Relaxed structures from a DFT study of Ga on Al's site near the interface of amorphous Al2O3 on amorphous InGa3Zn2O8

They can include metastable forms and reference structures, such as a clean host or a free molecule. Learned potentials proposed many of the starting structures, and made any amorphous part.

A periodic cell (Al51Ga31In10O158Zn20, charge +1, net moment 1 μB), relaxed in r2SCAN:
270
Lattice="11 0 0 0 11 0 0 0 25.3497" pbc="T T T"
Ga 8.323 3.91 0.218
O 7.849 9.413 0.225
O 0.268 9.904 0.281
In 2.484 3.883 0.402
O 5.476 7.132 0.418
Zn 7.564 0.371 0.715
Zn 3.599 0.676 0.688
Ga 9.563 9.102 0.933
Ga 5.499 5.238 0.951
Ga 3.39 7.31 0.998
O 8.879 5.494 1.098
O 5.794 3.242 1.202
O 3.637 5.443 1.163
O 1.484 7.718 1.196
In 10.938 6.184 1.257
O 8.967 2.853 1.612
O 2.992 2.298 1.664
Zn 10.907 2.865 1.71
O 3.276 10.095 1.716
O 0.352 0.988 1.769
Zn 1.424 9.703 1.904
O 8.974 10.578 2.125
O 6.254 0.38 2.17
O 0.736 4.471 2.332
O 9.828 7.8 2.326
Ga 6.025 2.124 2.61
Zn 8.238 6.416 2.731
O 3.927 7.804 2.749
O 5.972 5.581 2.762
O 7.183 8.042 2.923
Ga 10.276 0.381 3.174
Zn 8.681 3.7 3.281
Ga 2.816 2.021 3.448
Ga 5.598 7.337 3.401
Ga 3.837 9.867 3.438
In 7.272 10.032 3.447
O 0.362 9.829 3.599
O 4.636 2.566 3.848
O 7.27 2.473 3.928
Zn 4.758 4.605 3.879
O 0.914 6.72 3.864
Ga 10.676 8.073 3.961
O 2.861 0.349 4.12
Ga 1.249 4.813 4.077
O 9.999 1.874 4.278
O 8.672 5.282 4.283
Zn 2.754 7.145 4.293
O 5.411 9.716 4.367
O 1.753 2.958 4.57
O 3.093 5.236 4.657
O 8.654 10.689 4.9
O 2.946 8.911 5.014
Zn 1.597 10.352 5.125
Ga 8.293 1.533 5.197
O 5.182 7.225 5.202
Ga 5.475 2.468 5.551
O 5.886 4.28 5.59
O 9.992 7.999 5.631
O 0.502 4.698 5.82
Zn 10.681 2.908 5.879
Ga 4.594 8.848 5.989
O 6.627 1.137 6.072
In 7.791 5.008 6.207
Zn 4.775 5.838 6.413
O 8.727 2.877 6.487
In 2.42 3.853 6.532
Zn 10.734 6.333 6.588
O 4.043 2.444 6.729
In 9.115 9.588 6.684
O 0.54 10.293 6.678
O 4.517 10.449 6.983
O 7.079 9.173 7.197
O 0.944 2.447 7.435
Ga 6.297 10.818 7.368
O 9.179 5.74 7.483
O 1.324 7.064 7.452
O 6.297 6.002 7.647
O 3.608 5.089 7.742
Zn 1.494 0.571 7.777
O 4.199 8.05 7.793
Ga 0.842 8.75 7.77
O 8.864 0.268 8.054
Ga 4.441 1.925 8.443
In 8.04 2.217 8.477
O 10.104 8.877 8.486
O 6.126 1.171 8.681
Zn 2.872 6.704 8.693
Ga 3.852 9.795 8.68
In 6.177 7.824 8.77
O 3.148 0.748 8.903
O 2.013 9.561 8.884
Ga 5.457 4.828 8.952
O 7.131 3.995 9.094
Ga 0.373 2.732 9.214
Zn 8.779 5.122 9.249
O 9.652 3.217 9.521
O 5.486 9.708 9.617
O 0.256 0.868 9.703
O 4.508 3.297 9.657
O 1.632 3.949 9.803
Ga 9.605 10.905 9.756
Ga 9.504 7.907 9.926
O 4.859 6.296 9.958
O 7.779 7.323 9.978
Zn 1.912 0.056 10.382
O 10.058 6.224 10.371
O 8.22 0.976 10.544
Zn 6.306 0.232 10.557
O 2.085 6.94 10.583
Ga 3.092 3.341 10.821
O 9.823 9.469 10.993
In 0.76 5.401 11.151
O 3.001 9.802 11.311
O 2.464 1.753 11.535
In 9.151 2.555 11.652
Zn 7.888 6.286 11.729
Ga 4.482 6.33 11.764
Ga 2.211 8.279 11.873
O 5.331 1.018 12.05
O 0.015 3.499 11.974
O 3.547 4.659 12.048
O 8.258 4.438 12.146
O 6.12 6.86 12.412
Zn 3.695 0.154 12.518
O 10.317 1.073 12.836
Ga 1.098 1.552 12.82
Ga 9.886 9.088 12.842
O 3.519 7.449 12.938
O 8.54 7.814 12.959
O 0.667 8.312 13
O 0.643 5.625 13.275
Ga 6.194 1.861 13.4
O 1.993 0.061 13.51
Ga 6.777 8.216 13.524
O 8.043 2.098 13.615
O 6.006 3.674 13.647
Al 0.089 4.031 13.686
O 6.599 10.013 13.749
Zn 4.117 4.099 13.779
Al 7.85 4.066 13.826
O 1.325 2.84 14.088
Al 0.737 7.034 14.275
O 9.766 10.003 14.433
Ga 9.48 0.922 14.587
O 9.584 3.996 14.597
O 7.534 5.578 14.79
Al 3.773 7.466 14.756
O 4.237 5.681 15.014
O 5.544 1.347 15.115
O 5.786 7.59 15.068
O 3.385 9.254 15.077
Al 2.034 10.45 15.138
O 2.136 6.772 15.261
O 10.375 7.256 15.337
Al 6.513 10.827 15.284
O 3.337 3.402 15.529
Al 5.912 5.763 15.613
Al 8.807 6.475 15.733
O 8.109 0.342 15.89
O 10.597 1.872 15.909
Al 1.531 2.489 15.862
Al 2.609 5.122 15.911
Al 10.001 8.972 15.934
O 2.359 0.915 16.06
O 0.925 4.263 16.149
O 8.306 8.202 16.071
O 0.734 9.625 16.06
Al 4.834 2.659 16.198
Al 9.899 3.543 16.389
O 5.87 4.097 16.474
O 5.776 9.793 16.475
Al 6.617 8.2 16.707
Al 4.119 9.331 16.695
O 8.178 2.837 16.933
O 9.062 5.153 16.923
O 4.19 7.647 17.091
O 6.758 6.36 17.16
Al 7.398 4.383 17.34
Al 8.07 1.177 17.457
O 4.405 1.914 17.705
O 2.757 5.307 17.66
O 3.01 10.148 17.683
O 1.664 2.504 17.824
Al 1.244 9.582 17.797
Al 2.797 0.976 17.952
O 10.312 9.081 18.126
O 10.4 3.436 18.211
Al 1.273 4.331 18.217
Al 3.023 6.971 18.216
O 6.634 0.572 18.295
O 1.535 7.918 18.264
O 6.939 8.55 18.423
O 9.455 0.773 18.485
Al 0.026 1.781 18.528
O 1.001 0.185 18.586
O 0.214 5.721 18.551
Al 9.566 5.044 18.929
Al 7.344 6.85 18.897
Al 10.854 7.409 18.939
O 7.6 4.752 19.058
O 9.085 6.852 19.057
Al 5.25 1.49 19.247
Al 9.567 10.205 19.342
Al 6.517 10.062 19.357
O 3.569 0.782 19.716
O 3.579 6.792 19.887
O 4.97 9.247 19.899
O 6.055 2.898 20.105
O 1.924 4.247 20.05
O 6.12 6.452 20.124
O 8.075 9.957 20.226
O 0.541 1.872 20.259
Al 1.051 0.14 20.47
Al 6.269 4.674 20.451
O 2.091 9.679 20.514
O 5.986 0.46 20.633
O 9.886 4.71 20.659
O 0.237 7.471 20.681
Al 2.995 5.436 20.827
Al 3.776 10.276 20.784
O 10.495 10.348 20.805
Al 4.973 7.633 20.882
Al 1.353 3.04 21.223
O 4.451 4.556 21.361
Al 6.717 1.858 21.458
Al 0.12 5.817 21.534
Al 1.748 8.141 21.536
O 6.323 8.687 21.706
O 8.388 2.357 21.95
O 1.891 6.258 21.94
O 3.592 8.447 21.913
Al 7.774 9.701 21.935
O 7.295 4.812 21.955
Al 8.988 4.203 22.123
O 2.733 2.457 22.24
O 1.132 0.358 22.268
O 0.468 3.979 22.4
O 4.022 10.992 22.491
Al 4.212 3.342 22.615
Al 10.725 10.201 22.617
O 5.71 2.418 22.829
O 9.842 6.018 22.78
O 5.107 6.709 22.786
O 9.202 9.086 22.754
O 7.257 0.15 22.914
O 0.868 8.813 23.049
Al 2.568 0.848 23.051
Ga 6.594 5.821 23.322
Al 8.588 1.474 23.498
Al 9.33 7.482 23.547
Al 4.238 8.08 23.501
Al 5.492 10.939 23.52
O 10.06 0.529 23.894
O 9.309 3.708 23.938
O 7.623 7.217 23.986
Al 0.072 3.978 24.082
O 5.456 9.251 24.135
O 4.098 3.548 24.373
O 2.925 7.999 24.637
O 2.156 0.57 24.705
Al 5.749 2.665 24.759
O 6.611 4.6 24.772
Al 1.093 8.384 24.795
O 5.165 0.94 24.925
O 7.575 1.982 24.883
O 0.938 5.191 25
O 10.312 7.707 25.005
O 0.578 2.62 25.1
Al 6.635 8.267 25.054
Al 0.453 0.766 25.252

A periodic cell (Al51Ga31In10O158Zn20, charge +2), relaxed in r2SCAN:
270
Lattice="11 0 0 0 11 0 0 0 25.3497" pbc="T T T"
Ga 8.374 3.87 0.208
O 7.874 9.389 0.242
O 0.29 9.896 0.288
In 2.512 3.885 0.417
Zn 7.594 0.345 0.738
Zn 3.598 0.671 0.689
O 5.577 7.151 0.658
Ga 9.591 9.085 0.94
Ga 5.527 5.198 0.972
Ga 3.418 7.312 1.022
O 8.94 5.44 1.143
O 5.759 3.175 1.219
O 3.669 5.442 1.185
In 10.979 6.174 1.248
O 1.51 7.711 1.216
O 8.997 2.803 1.597
O 2.972 2.283 1.678
Zn 10.946 2.86 1.696
O 3.298 10.097 1.743
O 0.369 0.978 1.766
Zn 1.446 9.701 1.91
O 8.995 10.55 2.146
O 6.274 0.337 2.182
O 0.767 4.466 2.346
O 9.859 7.779 2.334
Ga 6.029 2.077 2.627
Zn 8.293 6.395 2.746
O 5.996 5.507 2.801
O 3.937 7.801 2.789
O 7.233 7.994 3.022
Ga 10.3 0.372 3.168
Zn 8.698 3.66 3.256
Ga 5.619 7.276 3.362
Ga 2.808 2.005 3.458
Ga 3.857 9.867 3.464
In 7.293 9.999 3.463
O 0.382 9.818 3.609
O 4.635 2.524 3.868
O 7.282 2.45 3.93
Zn 4.751 4.549 3.878
O 0.945 6.712 3.9
Ga 10.701 8.065 3.965
O 2.857 0.343 4.145
Ga 1.259 4.817 4.097
O 10.012 1.853 4.284
O 8.717 5.234 4.279
Zn 2.777 7.15 4.32
O 5.428 9.752 4.402
O 1.766 2.972 4.584
O 3.132 5.236 4.733
O 8.654 10.674 4.926
O 2.972 8.91 5.049
Zn 1.603 10.332 5.142
Ga 8.302 1.516 5.202
O 5.218 7.232 5.198
Ga 5.463 2.436 5.572
O 5.877 4.25 5.606
O 10.023 7.986 5.642
O 0.51 4.695 5.849
Zn 10.701 2.889 5.865
Ga 4.638 8.865 5.996
O 6.648 1.148 6.118
In 7.793 4.953 6.164
Zn 4.756 5.841 6.362
O 8.746 2.873 6.483
In 2.423 3.844 6.561
Zn 10.734 6.326 6.599
In 9.113 9.566 6.689
O 0.544 10.288 6.693
O 4.032 2.435 6.751
O 4.544 10.456 7.012
O 7.077 9.151 7.207
O 0.942 2.446 7.441
Ga 6.327 10.813 7.406
O 9.144 5.751 7.457
O 1.329 7.046 7.471
O 6.277 6.004 7.602
O 3.653 5.101 7.745
Zn 1.492 0.574 7.778
O 4.215 8.049 7.792
Ga 0.846 8.743 7.775
O 8.825 0.251 8.061
Ga 4.438 1.904 8.458
In 8.03 2.224 8.461
O 10.104 8.861 8.478
O 6.127 1.177 8.709
Zn 2.896 6.737 8.7
Ga 3.857 9.794 8.692
In 6.183 7.822 8.781
O 3.137 0.734 8.909
Ga 5.402 4.827 8.922
O 2.021 9.529 8.901
O 7.111 4.039 9.011
Ga 0.355 2.743 9.216
Zn 8.775 5.155 9.252
O 9.628 3.236 9.503
O 5.501 9.703 9.629
O 0.237 0.875 9.698
O 4.502 3.292 9.659
O 1.633 3.956 9.778
Ga 9.582 10.919 9.76
O 4.866 6.306 9.941
O 7.804 7.239 9.939
Ga 9.511 7.902 9.927
O 10.129 6.232 10.302
Zn 1.895 0.057 10.38
O 8.208 0.999 10.544
Zn 6.302 0.237 10.574
O 2.174 6.943 10.618
Ga 3.08 3.342 10.816
O 9.781 9.473 10.982
In 0.8 5.42 11.141
O 3.009 9.823 11.307
O 2.442 1.764 11.523
In 9.137 2.573 11.645
Zn 7.816 6.299 11.739
Ga 4.407 6.38 11.739
O 10.995 3.529 11.945
Ga 2.21 8.319 11.895
O 5.312 1.044 12.038
O 3.51 4.684 12.025
O 8.228 4.46 12.125
O 6.062 6.915 12.379
Zn 3.683 0.178 12.521
O 10.296 1.093 12.82
Ga 1.078 1.566 12.808
Ga 9.853 9.099 12.834
O 8.5 7.829 12.941
O 3.492 7.48 12.974
O 0.64 8.332 12.976
O 0.642 5.645 13.257
Ga 6.182 1.879 13.385
O 1.968 0.072 13.489
Ga 6.737 8.248 13.511
O 8.03 2.124 13.605
O 5.99 3.693 13.635
Al 0.066 4.056 13.659
Zn 4.11 4.146 13.75
O 6.582 10.044 13.745
Al 7.833 4.085 13.816
O 1.296 2.865 14.065
Al 0.728 7.056 14.253
O 9.731 10.023 14.416
Ga 9.459 0.945 14.575
O 9.566 4.034 14.58
O 7.519 5.601 14.776
Al 3.758 7.502 14.806
O 4.225 5.708 15.004
O 5.532 1.366 15.093
O 5.792 7.617 15.068
O 3.386 9.308 15.068
Al 2.021 10.476 15.121
O 2.109 6.793 15.262
O 10.361 7.283 15.307
Al 6.502 10.852 15.283
O 3.315 3.43 15.49
Al 5.899 5.79 15.602
Al 8.804 6.492 15.704
Al 1.487 2.509 15.835
O 8.095 0.371 15.892
O 10.573 1.899 15.884
Al 2.584 5.132 15.874
Al 9.982 8.996 15.916
O 2.331 0.95 16.029
O 0.709 9.657 16.036
Al 4.824 2.698 16.145
O 0.888 4.28 16.136
O 8.305 8.215 16.073
Al 9.894 3.575 16.377
O 5.865 4.123 16.453
O 5.782 9.817 16.492
Al 6.627 8.22 16.706
Al 4.113 9.381 16.695
O 8.176 2.873 16.928
O 9.062 5.191 16.921
O 4.125 7.67 16.994
O 6.743 6.377 17.158
Al 7.389 4.417 17.329
Al 8.069 1.213 17.457
O 4.4 1.944 17.642
O 2.724 5.32 17.62
O 2.977 10.197 17.652
O 1.636 2.52 17.801
Al 1.214 9.623 17.765
Al 2.776 1.026 17.91
Al 2.973 6.995 18.136
O 10.277 9.105 18.113
O 10.394 3.46 18.214
Al 1.27 4.335 18.205
O 1.498 7.958 18.236
O 6.638 0.622 18.317
O 6.939 8.549 18.438
O 9.449 0.804 18.492
O 0.986 0.192 18.6
Al 0.018 1.798 18.553
O 0.216 5.735 18.596
Al 9.553 5.04 18.945
Al 7.337 6.841 18.899
Al 10.839 7.445 18.921
O 7.597 4.778 19.055
O 9.089 6.862 19.089
Al 5.232 1.564 19.188
Al 6.486 10.08 19.345
Al 9.546 10.233 19.35
O 3.505 0.943 19.661
O 4.858 9.345 19.704
O 3.572 6.819 19.774
O 1.958 4.245 20.018
O 6.051 2.911 20.11
O 6.065 6.449 20.082
O 8.042 10.034 20.24
O 0.549 1.88 20.273
Al 1.081 0.136 20.482
Al 6.245 4.693 20.47
O 5.814 0.464 20.614
O 2.226 9.74 20.602
O 9.865 4.688 20.675
O 0.272 7.486 20.666
Al 4.988 7.805 20.651
Al 3.902 10.504 20.681
Al 3.029 5.472 20.75
O 10.539 10.288 20.779
Al 1.405 3.039 21.215
O 4.455 4.608 21.371
Al 6.652 1.825 21.469
Al 0.116 5.791 21.54
Al 1.831 8.172 21.543
O 6.344 8.521 21.682
O 1.882 6.268 21.849
O 3.684 8.178 21.913
Al 7.701 9.557 21.917
O 8.343 2.309 21.964
O 7.292 4.827 21.959
Al 8.952 4.141 22.123
O 2.773 2.444 22.238
O 1.107 0.377 22.282
O 0.528 4.004 22.383
O 4.016 10.927 22.494
Al 10.72 10.173 22.606
Al 4.213 3.393 22.652
O 9.196 9.057 22.731
O 5.707 2.457 22.838
O 9.875 6.047 22.771
O 7.191 0.079 22.865
Al 2.574 0.824 23.048
O 0.905 8.807 23.042
Ga 6.661 5.765 23.405
O 4.992 6.373 23.424
Al 8.524 1.329 23.465
Al 4.282 7.949 23.527
Al 5.468 10.825 23.548
Al 9.346 7.48 23.563
O 10.035 0.47 23.884
O 9.33 3.76 23.918
Al 0.096 3.973 24.062
O 7.674 7.156 24.078
O 5.471 9.154 24.161
O 4.102 3.503 24.414
O 2.162 0.557 24.705
O 2.953 8.027 24.666
Al 5.757 2.611 24.772
O 6.682 4.529 24.85
Al 1.129 8.389 24.801
O 5.166 0.884 24.914
O 7.59 1.916 24.867
O 0.973 5.172 24.996
O 10.349 7.701 25.01
O 0.564 2.602 25.082
Al 6.664 8.218 25.105
Al 0.453 0.753 25.239

A periodic cell (Al51Ga31In10O158Zn20), relaxed in r2SCAN:
270
Lattice="11 0 0 0 11 0 0 0 25.3497" pbc="T T T"
Ga 8.367 3.906 0.231
O 7.862 9.389 0.239
O 0.278 9.901 0.286
In 2.511 3.895 0.429
Zn 7.574 0.339 0.731
Zn 3.595 0.674 0.675
O 5.597 7.191 0.73
Ga 9.581 9.086 0.931
Ga 5.529 5.226 0.963
Ga 3.432 7.338 0.997
O 5.76 3.171 1.219
O 3.672 5.465 1.159
O 8.949 5.46 1.163
In 10.98 6.184 1.247
O 1.509 7.719 1.194
O 8.966 2.815 1.614
O 2.972 2.281 1.674
Zn 10.914 2.861 1.696
O 3.288 10.099 1.724
O 0.352 0.981 1.764
Zn 1.438 9.695 1.903
O 8.981 10.549 2.148
O 6.267 0.335 2.185
O 0.777 4.455 2.322
O 9.859 7.791 2.327
Ga 6.024 2.077 2.626
O 5.995 5.498 2.799
Zn 8.297 6.395 2.772
O 3.917 7.813 2.779
O 7.247 7.987 3.099
Ga 10.288 0.371 3.165
Zn 8.674 3.666 3.28
Ga 5.609 7.276 3.328
Ga 3.843 9.85 3.447
Ga 2.81 2 3.455
In 7.282 10.001 3.477
O 0.375 9.822 3.602
O 7.267 2.437 3.947
O 4.634 2.527 3.869
Zn 4.763 4.561 3.903
O 0.941 6.708 3.87
Ga 10.703 8.063 3.961
O 2.855 0.332 4.128
Ga 1.256 4.801 4.075
O 10.002 1.85 4.283
O 8.708 5.228 4.311
Zn 2.786 7.126 4.325
O 5.41 9.755 4.397
O 1.744 2.936 4.578
O 3.098 5.199 4.675
O 8.654 10.67 4.936
O 2.942 8.903 5.041
Zn 1.596 10.338 5.132
Ga 8.304 1.511 5.216
O 5.145 7.21 5.159
Ga 5.481 2.438 5.565
O 5.895 4.249 5.62
O 10.024 7.988 5.636
O 0.514 4.689 5.823
Zn 10.699 2.897 5.862
Ga 4.611 8.842 5.975
O 6.645 1.133 6.117
In 7.803 4.977 6.221
Zn 4.794 5.845 6.405
O 8.752 2.851 6.505
In 2.435 3.852 6.526
Zn 10.742 6.319 6.593
O 4.038 2.423 6.734
In 9.122 9.563 6.7
O 0.543 10.283 6.69
O 4.53 10.436 6.995
O 7.085 9.153 7.207
O 0.952 2.445 7.438
O 1.348 7.038 7.45
Ga 6.307 10.8 7.394
O 9.191 5.721 7.494
O 6.308 6.003 7.643
O 3.636 5.079 7.745
Zn 1.5 0.571 7.762
O 4.211 8.036 7.79
Ga 0.857 8.725 7.76
O 8.85 0.24 8.092
Ga 4.437 1.91 8.448
In 8.037 2.209 8.488
O 10.12 8.818 8.465
O 6.121 1.162 8.702
Zn 2.882 6.691 8.704
Ga 3.856 9.774 8.677
In 6.181 7.814 8.771
O 3.142 0.726 8.889
Ga 5.444 4.821 8.936
O 2.02 9.524 8.891
O 7.125 3.992 9.075
Ga 0.371 2.731 9.207
Zn 8.774 5.123 9.262
O 9.654 3.218 9.538
O 5.494 9.701 9.62
O 0.25 0.868 9.71
O 4.501 3.287 9.658
O 1.614 3.95 9.818
Ga 9.587 10.935 9.799
Ga 9.512 7.896 9.921
O 4.86 6.29 9.958
O 7.785 7.313 9.975
Zn 1.908 0.033 10.36
O 10.063 6.22 10.386
Zn 6.3 0.235 10.564
O 8.207 1.007 10.568
O 2.102 6.919 10.608
Ga 3.083 3.34 10.817
O 9.804 9.47 10.984
In 0.749 5.386 11.193
O 3.012 9.795 11.299
O 2.454 1.739 11.495
In 9.166 2.595 11.673
Zn 7.861 6.304 11.729
Ga 4.45 6.355 11.76
Ga 2.206 8.285 11.876
O 5.317 1.025 12.047
O 3.538 4.666 12.036
O 0.012 3.523 12.064
O 8.206 4.452 12.126
O 6.094 6.891 12.405
Zn 3.675 0.164 12.507
O 10.292 1.041 12.798
Ga 1.066 1.543 12.761
Ga 9.868 9.11 12.84
O 3.506 7.47 12.96
O 8.521 7.833 12.959
O 0.646 8.335 12.983
O 0.675 5.649 13.294
Ga 6.193 1.862 13.391
O 1.968 0.046 13.474
Ga 6.758 8.236 13.524
O 8.038 2.105 13.611
O 5.995 3.673 13.66
Al 0.173 4.062 13.841
Zn 4.112 4.119 13.76
Al 7.838 4.088 13.816
O 6.589 10.033 13.758
O 1.39 2.779 14.027
Al 0.732 7.073 14.27
O 9.729 10.02 14.433
Ga 9.461 0.936 14.567
O 9.549 4.017 14.577
O 7.516 5.606 14.777
Al 3.77 7.507 14.794
O 4.221 5.706 14.997
O 5.536 1.358 15.104
O 5.787 7.615 15.075
O 3.407 9.307 15.076
Al 2.038 10.475 15.114
O 2.123 6.828 15.268
O 10.365 7.288 15.326
Al 6.502 10.841 15.295
O 3.328 3.433 15.507
Al 5.896 5.79 15.605
Al 8.801 6.497 15.707
Al 1.528 2.51 15.802
O 0.859 4.3 15.845
Al 2.562 5.143 15.845
O 8.093 0.37 15.899
O 10.58 1.904 15.868
Al 9.986 9.001 15.944
O 2.346 0.948 16.029
O 0.722 9.661 16.024
O 8.299 8.218 16.073
Al 4.835 2.697 16.154
Al 9.869 3.569 16.361
O 5.865 4.127 16.463
O 5.781 9.808 16.5
Al 6.628 8.216 16.721
Al 4.115 9.363 16.718
O 8.169 2.874 16.937
O 9.057 5.189 16.912
O 4.125 7.652 17.013
O 6.744 6.376 17.159
Al 7.387 4.427 17.339
Al 8.057 1.214 17.461
O 2.665 5.307 17.594
O 2.976 10.2 17.648
O 4.404 1.948 17.652
O 1.646 2.579 17.751
Al 1.222 9.634 17.755
Al 2.779 1.031 17.902
Al 2.952 6.981 18.141
O 10.277 9.131 18.088
O 10.421 3.481 18.175
O 1.492 7.967 18.218
O 6.631 0.619 18.317
Al 1.291 4.344 18.337
O 6.938 8.547 18.447
O 9.455 0.823 18.475
Al 0.021 1.813 18.513
O 0.999 0.227 18.562
O 0.222 5.744 18.571
Al 9.563 5.07 18.93
Al 7.343 6.845 18.913
Al 10.847 7.45 18.935
O 7.608 4.785 19.059
O 9.09 6.877 19.062
Al 5.232 1.56 19.203
Al 9.543 10.252 19.338
Al 6.475 10.073 19.364
O 3.495 0.945 19.662
O 4.832 9.358 19.663
O 3.547 6.805 19.776
O 6.061 2.913 20.108
O 1.974 4.251 20.066
O 6.051 6.444 20.068
O 0.568 1.911 20.229
O 8.049 10.064 20.224
Al 1.083 0.165 20.461
Al 6.242 4.698 20.482
O 5.817 0.472 20.618
Al 5 7.831 20.638
O 2.197 9.753 20.578
O 9.89 4.711 20.653
O 0.278 7.518 20.658
Al 3.876 10.48 20.674
Al 3.031 5.499 20.821
O 10.536 10.338 20.759
Al 1.386 3.04 21.245
O 4.466 4.604 21.376
Al 6.665 1.833 21.475
Al 0.121 5.854 21.517
Al 1.817 8.163 21.524
O 6.346 8.54 21.644
O 1.878 6.252 21.92
O 3.676 8.213 21.881
Al 7.692 9.556 21.893
O 8.354 2.328 21.973
O 7.305 4.842 21.959
Al 8.994 4.199 22.134
O 1.102 0.419 22.26
O 2.77 2.465 22.253
O 0.463 3.965 22.395
O 4.007 10.94 22.482
Al 10.719 10.189 22.581
Al 4.219 3.405 22.663
O 9.855 6.053 22.748
O 9.194 9.066 22.71
O 5.713 2.47 22.84
O 7.19 0.086 22.855
Al 2.571 0.835 23.042
O 0.907 8.84 23.032
Ga 6.633 5.778 23.395
Al 8.521 1.336 23.463
O 4.972 6.365 23.453
Al 9.33 7.487 23.549
Al 4.276 7.936 23.488
Al 5.463 10.813 23.533
O 10.035 0.475 23.875
O 9.316 3.792 23.948
Al 0.083 3.968 24.08
O 7.665 7.161 24.075
O 5.451 9.152 24.159
O 4.099 3.489 24.425
O 2.95 8.043 24.644
O 2.151 0.559 24.695
Al 5.761 2.608 24.776
Al 1.126 8.4 24.782
O 5.166 0.877 24.902
O 7.588 1.908 24.868
O 6.68 4.544 24.86
O 0.969 5.169 24.997
O 10.345 7.708 24.99
O 0.549 2.597 25.093
Al 6.644 8.219 25.098
Al 0.443 0.753 25.237
